Computed values

InGaZnO4 (amorphous, quench rate = 3 K/ps), O atom (of a hydroxyl; neighbours Zn at 1.88 Å (which has 4 O), In at 2.20 Å (6 O); H at 0.997 Å; 1.0 Å from the defect) at an O vacancy holding two H (charge +2; as one H on metal and a hydroxyl; the missing O was bonded to 1 In, 1 Ga and 2 Zn; nearest metals Ga at 1.9 Å, Zn at 2.1 Å, Zn at 2.5 Å, In at 2.6 Å and Ga at 3.5 Å) by LAK on r2SCAN geometries (remark: such values missed their lab check; a learned potential made the glass; includes a lasting rearrangement of the glass) => ¹⁷O QCC (C_Q) -4.30 MHz, EFG asymmetry parameter η 0.57
reaction Hf(N(CH3)2)3(NH2)* → Hf(N(CH3)2)2(NH2)* + N(CH3)2* on Hf/N-terminated HfN(100) by rev-vdW-DF2 (remark: this method puts whole depositions too far uphill; the program warned about an electronic state) => reaction energy relative to isolated adsorbed species, without coadsorbate interactions 0.67 eV
clean silicon (001) 2×1 surface under an equibiaxial in-plane strain of −3.0%, reaction SiH4(g) → SiH3* + H* (dissociative adsorption) at the two atoms of one dimer (bare Si and bare Si), surface cell area 2.22 nm² by transition-state theory on HSE06-D3(BJ)//r2SCAN+rVV10 (remark: r2SCAN+rVV10 missed its lab check on barriers) => lg(k/s⁻¹), adsorbed state → TS, at 800 °C 10.4, lg(k/s⁻¹), adsorbed state → TS, at 1000 °C 10.7
Ru + Hg system (two neutral atoms in free space), vs. Ecm, classical scattering on the repulsive part of V(r), lowest state found by scalar-relativistic ωB97M-V (remark: not checked against measurements) => elastic momentum-transfer cross section Qm at 100 eV 5.49 Å², elastic momentum-transfer cross section Qm at 300 eV 3.54 Å², elastic momentum-transfer cross section Qm at 1000 eV 2.07 Å², elastic momentum-transfer cross section Qm at 3000 eV 1.17 Å²
fluorinated silica glass (SiOF) at 7 at.% F (simulated as Si36F8O68), one HF molecule, in the ring of 6 Si and 6 O forming one cell's limiting constriction, whose centre lies 2.26 Å from the nearest atom of the undistorted network, shortest contact 1.56 Å for H···O by r2SCAN+rVV10 (remark: the glass is a bond-switching model) => distance covered in the barrier-crossing hop 4.9 Å, net displacement of the most displaced host atom in the barrier-crossing event 0.3 Å, ΔE‡ for that one hop from the shallower to the deeper site (coarser settings) 0.48 eV, activation energy for that single hop out of the deeper well (coarser computational settings) 0.50 eV
Al2SiO5 (amorphous), one He atom, TS geometry, bottleneck site of one supercell, within a ring formed by 3 Al, 2 Si and 5 O atoms, centred 1.78 Å from the closest atom of the undistorted network, shortest contact He···O = 2.06 Å by r2SCAN+rVV10 (remark: a learned potential made the glass) => largest harmonic wavenumber of the guest species with the host immobilized 760 1/cm, 2nd highest harmonic vibrational wavenumber of the guest in the rigid glass 460 1/cm
C + Ba system (two neutral atoms in free space), lowest-lying state found, measured from the free-atom dissociation limit by scalar-relativistic r2SCAN (remark: not checked against measurements) => V(r = 1 Å) 62.06 eV, V(r = 1.1 Å) 37.83 eV, V(r = 1.2 Å) 22.41 eV, V(r = 1.3 Å) 12.76 eV, V(r = 1.4 Å) 6.723 eV, V(r = 1.5 Å) 2.939 eV
Q³ α-cristobalite SiO2(101) surface (4.9 SiOH nm⁻²), band of the Hf-O stretch of OH bonded to Hf (mixed with the Zr-O stretch of O bonded to Hf and Zr; one mode per cell) at the reacting site after the step Hf-O-H* + ZrCl4 → Hf-O-ZrCl3* + HCl (earlier: HfCl4 binds at O-H and loses Cl as HCl, then H2O replaces the grafted group's Cl with OH, releasing HCl (three times)), 1.6 nm² supercell by rev-vdW-DF2 (remark: not checked against measurements; the product may have lower forms) => integrated IR absorption intensity per cell, polarised along the surface normal 7.4 km/mol
BaCu [P63/mmc], cell and coordinates from the r²SCAN meta-GGA by r2SCAN + Boltzmann transport with a constant mean free path (remark: not checked against measurements; without dispersion, so weakly bound layers or chains may lie too far apart) => three-axis average of the transverse orbital MR at a field-mean free path product of 100 T nm 4.6 %, three-axis average of the transverse orbital MR at a field-mean free path product of 1000 T nm 90 %, longitudinal orbital MR (three-axis average, field × mean free path = 100 T nm) 2.1 %, longitudinal orbital MR (three-axis average, field × mean free path = 1000 T nm) 28 %
a-GaZnO (Ga:Zn = 5:1), Ga atom (neighbours O at 1.88, 1.94, 1.97 and 1.98 Å; H at 1.68 Å; nearest metal Ga at 2.81 Å; 1.68 Å from the defect) at interstitial H (charge -1; as H on metal; nearest metals Ga at 1.7 Å, Ga at 2.0 Å, Ga at 2.5 Å, Zn at 2.9 Å and Ga at 3.1 Å) by HSE06 ΔSCF on r2SCAN geometries (remark: not checked against measurements; a learned potential made the glass; usually not the lowest form at this charge; without the cell's charged background, about 0.2 eV higher per unit of positive charge) => Ga 2p chemical shift in binding energy, referenced to the average of all Ga sites in the defect-free film -0.31 eV
Hf(O2)(OH)4(H2O)²⁻ (aq), distorted pentagonal bipyramidal, singlet, ligand bound by 2 O; ligand, in any protonation state: peroxide by B3LYP-D4/C-PCM with no outer waters => O–H bond length of the H with the most positive partial charge 0.971 Å, ZPE correction 201.8 kJ mol⁻¹, hafnium coordination number (CN) 7
Mg3Hg [P63/mmc], r2SCAN structure by HSE06 + Boltzmann transport with a constant relaxation time (remark: the same calculation in r2SCAN missed its lab check on Hall coefficients for a constant mean free path; a component's sign depends on the scattering that is assumed) => ordinary low-field Hall coefficient RH for B ∥ a at 295 K (negative for electrons) -4.83 ×10⁻¹⁰ m³/C, ordinary Hall coefficient R0 in the low-field limit (T = 295 K, H ∥ c, negative for electrons) 2.02 ×10⁻¹⁰ m³/C, low-field ordinary Hall constant at 295 K, averaged over field directions (positive if hole-like) -2.55 ×10⁻¹⁰ m³/C
surface fragment Al(Me-amd)(C2H5) on the Al/Co-terminated (110) face of CoAl, Me-amd: N,N'-dimethylacetamidinate by r2SCAN+rVV10//rev-vdW-DF2 (remark: the same calculation in rev-vdW-DF2 missed its lab check; the slab's lower magnetic state isn't used) => E_form using solid Al and CH4, NH3 and H2 gases as references 3.31 eV
4H-silicon carbide [P63mc], Zn incorporated on the C sublattice, 4H phase, 1×10²⁰ cm⁻³ defects on C h sites, charge state -1, 1 unpaired spin each, without free-carrier scattering, orientationally averaged by r2SCAN + T-matrix and Boltzmann transport (remark: this method missed its lab check on dopants that give free carriers; the defect's scattering is probably a little low; leaves out scattering by the defect's spin or reorientation; rough, as its electronic state depends on the k-points) => lattice contribution to thermal conductivity at 300 K including boundary scattering with Lb = 20 nm 21.3 W m⁻¹ K⁻¹, lattice contribution to thermal conductivity at 300 K including boundary scattering with Lb = 100 nm 38.9 W m⁻¹ K⁻¹, lattice contribution to thermal conductivity at 300 K including boundary scattering with Lb = 1000 nm 58.2 W m⁻¹ K⁻¹
W [Im-3m], Rh on W's site at the 1/2⟨111⟩ edge dislocation, Burgers vector 1/2⟨111⟩, line along ⟨112⟩, glide plane (110), one defect per 7.7 Å of line by r2SCAN on PBEsol geometries (remark: this method missed its lab check) => binding energy to the dislocation (positive = attractive) 1.63 eV
surface reaction Al(C2H5)3I_ads → Al(C2H5)2I_ads + C2H5_ads at the Al-terminated (001) surface of θ-CuAl2 by r2SCAN+rVV10//rev-vdW-DF2 (remark: the same calculation in rev-vdW-DF2 missed its lab check; the saddle is mainly another motion than the bond's breaking) => activation barrier relative to the adsorbed reactant 0.47 eV